First-principles data

According to MS-PBEl, Sc3Co2Ag3 [P-62m] has a volume of 17.2 Å³ per atom.